* cubic Ba2ZrPbO6 (space group #225): DFT-PBE (remark: doubtful) hole effective mass (harmonic mean over directions) 1.272 mₑ
* orthorhombic BaPbTi2O6 (space group #38): WC computed bandgap energy 2.27 eV